Computed values

r2SCAN+rVV10 gives monoclinic tantalum niobium selenide TaNb3Se2 (#12) a mass density of 9.23 g/cm3, an E_hull (compound itself excluded from the hull) of 8 meV/atom, a cohesion energy of 6.30 eV/atom and a DOS at the Fermi level of 0.49 per eV per atom.
RPBE predicts that the (0001) surface plane of hexagonal zirconium manganese germanide ZrMn6Ge6 (#191) has a CO adsorption energy (RPBE) of -1.08 eV, a COOH adsorption energy (RPBE) of -0.06 eV and a CO adsorption energy minus COOH adsorption energy using the RPBE functional of -1.02 eV.
r2SCAN+rVV10 predicts that monoclinic Sc6TeSe3 (#11) has a Wulff shape elongation of 1.07, a particle flatness (Wulff model) of 1, a fraction of the Wulff shape covered by the predominant {hkl} family of 16 %, an average surface energy of the equilibrium crystal shape of 0.94 J/m^2, an E_form (5 nm NP) of -1.145 eV/atom and a sphericity Ψ of the equilibrium particle shape of 0.93.
DFT-r2SCAN predicts that monoclinic magnesium zinc oxide Mg4ZnO5 (#12) has a magnetic moment per atom of 0.00 Bohr magnetons per atom.
DFT-r2SCAN predicts that the (110) surface plane of zinc blende magnesium telluride (remark: on (110), next to Mg and Te) has a r2SCAN E_act for H2_ads dissociation of 1.66 eV, an activation barrier E_a for dissociative adsorption of H2(g) calculated with the r2SCAN functional of 1.564 eV, a r2SCAN final-state (FS) energy of H2 split into neighbouring adsorbates of 1.52 eV and a transition-state (TS) energy for H2 splitting at the r2SCAN level of 1.56 eV.
r2SCAN+U predicts that rhombohedral calcium magnesium titanium oxide CaMgTi2O6 (#146) has a mass density of 3.90 g/cm3 and an E_hull (compound itself excluded from the hull) of 49 meV/atom.
DFT-r2SCAN gives a neutral vacancy on the Fe sublattice (VFe) in fct iron platinum (Fe-rich regime) an energy of formation of 1.49 eV.
DFT-r2SCAN gives monoclinic AuSi15B8P8 (#5) a volume per atom of 15.4 Å^3/atom.
DFT-r2SCAN predicts that rhombohedral manganese titanium vanadium oxide MnTi3V8O28 (#148) has a mass density of 2.84 g/cm3, an E_hull (compound itself excluded from the hull) of 8 meV/atom and a cohesion energy of 5.99 eV/atom.
DFT-r2SCAN predicts that YO (Fm-3m) has a shear modulus of 90 GPa and a Young's modulus E of 225 GPa.
r2SCAN, from the Fermi surface predicts that FeCo6Al5 (Cmmm) has a mean plasma energy ħω_p of 3.52 eV.
r2SCAN+rVV10 predicts that hexagonal NaSiP (#186) has a formation enthalpy of -0.34 eV/atom.
r2SCAN, of the electrons alone, at long wavelengths predicts that Ti3GeO8 (C222) has a birefringence of 0.021 and a real part of the refractive index of 2.328.
DFT-r2SCAN predicts that interstitial S (S_i) in orthorhombic intermetallic MnFe6Co5 (#65) has a binding energy of a single interstitial S atom of -2.56 eV, a ΔV_rel(S_i) of 16.5 Å3 and a change in total cell magnetisation on addition of one sulfur atom of -1.39 Bohr magnetons.
DFT-r2SCAN predicts that rhombohedral hafnium carbide Hf4C3 (#166) has a mass density of 12.52 g/cm3, an E_hull (compound itself excluded from the hull) of 37 meV/atom, a cohesion energy of 7.90 eV/atom and a DOS at the Fermi level of 0.37 per eV per atom.
the study of a defect (r2SCAN, along one configuration coordinate) predicts that a Cs-for-Cd substitution (CsCd) in orthorhombic CdGaON (#29) has a FWHM of the defect emission band at room temperature of 0.43 eV and a Huang-Rhys factor of the defect of 11.4.